Calculated properties

When Sn at the Ga position in GaAl₅ in No. 187 (1 in every 4 substituted) is calculated with r²SCAN+D3(BJ), the density of states within about 0.4 eV of the Fermi level is 0.369 states/eV per atom.
When Si₄C in No. 141 is calculated with rVV10, the density of states within about 0.4 eV of the Fermi level is 0.096 states/eV per atom.
We ran PBEsol on FeCo₅Ga₆ in No. 71 and found that its density of states within about 0.4 eV of the Fermi level is 0.517 states/eV per atom, its shear modulus (Hill average) is 100.6 GPa, its Young's modulus (Hill average) is 259.1 GPa, its Poisson's ratio (Hill average) is 0.287, its longitudinal speed of sound in a polycrystal is 6.021 km/s and its transverse speed of sound in a polycrystal is 3.291 km/s.
We ran HSEsol on TiAgAl₂ in No. 123 and found that its density of states within about 0.4 eV of the Fermi level is 0.359 states/eV per atom.
We ran PBEsol on neutral Ar at an interstitial site in MgZnGa in No. 12 (24-atom supercell) and found that its density of states within about 0.4 eV of the Fermi level is 0.320 states/eV per atom.
We ran r2SCAN on NbTi₃O₈ in No. 71 and found that its density of states within about 0.4 eV of the Fermi level is 0.493 states/eV per atom.
When YTiCu3Pd3 in Pm is calculated with HSE06, the density of states within about 0.4 eV of the Fermi level is 0.418 states/eV per atom.
We ran OFR2 on HfPdCuGa in No. 216 and found that its density of states within about 0.4 eV of the Fermi level is 0.373 states/eV per atom.
When neutral antisite Te on the Ga sublattice in AgGaTe₂ in No. 160 (28-atom supercell) is calculated with PBEsol (remark: doubtful: the average over energy may be far from the value at the Fermi level itself, and can even change the other way), the density of states within about 0.4 eV of the Fermi level is 0.236 states/eV per atom.
When a neutral Si vacancy in Pt₂GaSi in No. 11 (32-atom supercell) is calculated with r²SCAN+SOC, the density of states within about 0.4 eV of the Fermi level is 0.289 states/eV per atom.
When ZrW6B7 in C2/c (far pair) is calculated with r2SCAN, the density of states within about 0.4 eV of the Fermi level is 0.343 states/eV per atom.
When neutral antisite Ni on the Ag sublattice in CoNi₂AgAl₄ in No. 123 (32-atom supercell) is calculated with HSE06, the density of states within about 0.4 eV of the Fermi level is 0.219 states/eV per atom, the spin polarisation near the Fermi level is -13.13 % and the largest spin moment on one atom is 1.483 μB.